Within PBEsol ΔSCF on r2SCAN+rVV10 geometries, an N atom (in C6H18HfN3OZn; bonded to 2 C, Zn and Hf) of the adsorbed product of the step Zn-O-H* + Hf(NMe2)4 → Zn-O-Hf(NMe2)3* + HNMe2 (earlier: ZnMe2 binds at O-H and loses Me as CH4, then H2O replaces the grafted group's Me with OH, releasing CH4) on SiO2(101) (α-cristobalite, single SiOH: 4.9 nm⁻²) (coverage 0.61 per nm²) (remark: its lab check passed, but had no case like this; the product may have lower forms) is found to have a core-level N 1s binding energy (from the vacuum level of the adsorbate-free surface, calibrated to one measured line) of 404.46 eV.
Within r2SCAN ΔSCF on r2SCAN+rVV10 geometries, a surface N atom (bonded to 2 H, and to O of the adsorbate; donating an H bond to N; 0.5 Å above the adsorbate-free surface's top heavy atom) beside reacted atomic O (turned into H2NO (with NH2 from the slab, on Si)) on β-Si3N4 (10-10) facet functionalized with NH2 at 4.5/nm² and NH at 4.5/nm² (coverage 0.76 per nm²) (remark: its lab check passed, but had no case like this; other products may be lower; less sure, as electrons probably drifted into a level that the hole pulls down) is found to have a core-level N 1s binding energy (from the vacuum level of the adsorbate-free surface, calibrated to one measured line) of 404.77 eV, a core-level N 1s binding-energy shift (relative to the substrate's own line) of 3.42 eV and a final-state (screening) part of the N 1s shift (relative to the substrate's own line) of 1.09 eV.